Simulation summary

W2Pt2AlCu in P21/m, -2% biaxial strain in the (001) plane by DFT (PBEsol) => volume 14.3 Å³ per atom
BaLaNiSbO6 in Cm, at 4 GPa by GW (G0W0@HSE06) => calculated band-gap energy 4.94 eV
Ca2LuSbO6 in C2/m by r2SCAN meta-GGA => a 9.748 Å, lattice parameter b 5.724 Å, unit-cell edge length c 5.676 Å, density ρ 6.022 g/cm^3, mean nearest-neighbor separation 2.075 Å, β (conventional cell) 124.6 °
YSi3 in Cmcm, at 2 GPa by HISS => density of states N(E) averaged over approximately E$_{F}$ ± 0.2 eV 0.255 states/eV per atom
Y$_{4}$SiPTeSe in #10 by TASK => density of states N(E) averaged over approximately E$_{F}$ ± 0.4 eV 0.242 states/eV per atom
MnAl$_{2}$TiO$_{6}$ in #146, +1% biaxial strain in the (0001) plane by rigid-ion Morse (force field) (remark: not the ground state) => E(ε) − E(0) 2.683 meV/atom, average in-plane stress (σ$_{xx}$ + σ$_{yy}$)/2 (tensile > 0) 4.374 GPa
Sr$_{2}$CuPd$_{3}$P$_{4}$ in #115, +3% biaxial strain in the (001) plane, other dimensions held by r2SCAN meta-GGA => mean nearest-neighbor separation 2.655 Å, shortest P–neighbor distance in the first coordination shell 2.458 Å, longest P–X distance (X = first-shell neighbor) 2.548 Å
C$_{10}$H$_{8}$N$_{6}$ in #4 by DFT-LDA => hole effective mass m$_{h}$* harmonically averaged over directions 8.791 m0
Zr$_{3}$Te$_{2}$Se in #155 by optPBE-vdW => volume 23.3 Å³ per atom
LaCoIn$_{5}$ in #123, +0.75% shear strain between [100] and [001] by r2SCAN meta-GGA => density of states N(E) averaged over approximately E$_{F}$ ± 0.2 eV 0.369 states/eV per atom, E(ε) − E(0) 0.137 meV/atom, τ 0.248 GPa
yttrium diboride in #191, on the lattice of NpB2 by DFT-LDA => calculated band-gap energy 0.00 eV; vs expt.: unstrained YB2 (P6/mmm): band gap = 0 eV (metallic, no gap)
Cs$_{4}$Ag$_{2}$PBi in #38 by DD-RSH-CAM => strong-absorption onset (α = 10 μm⁻¹) 2.297 eV, reflectivity at 589 nm 28.37 %, real refractive index (589 nm) 3.273, 589 nm extinction coefficient 0.131, real refractive index (193 nm) 1.156, 193 nm extinction coefficient 1.110